{"compound": "4H-SiC", "space_group": "P63mc", "system": "interstitial Ru, net spin 1 μB at charge -1 and 0 μB at charge -2", "method": "HISS", "remark": "the carrier changes its orbital on the way; such barriers missed their lab check, and real ones can be far lower", "classical electron capture barrier at charge -1 from the configuration coordinate diagram [eV]": 0.03, "Marcus barrier height for electron trapping at the defect with charge -1 [eV]": 0.02, "Eb (Marcus), hole capture, q = -2 [eV]": 2.17}